rhombohedral Co3NiSi4 [R3] ((11-20) biaxial strain, ε = -1%) was studied in DFT (LDA), where its mean density of states in a window of roughly ±0.2 eV centred on EF equals 0.376 states/eV per atom, its energy relative to the unstrained structure equals 2.901 meV/atom and its direction-averaged in-plane stress σip (positive for tension) equals -4.557 GPa. rhombohedral Cu2FP [R-3m] (under 2 GPa) was studied in DFT (LDA), where its mean density of states in a window of roughly ±0.2 eV centred on EF equals 0.313 states/eV per atom and its mean Fermi velocity ⟨vF⟩ equals 6.093 10⁵ m/s.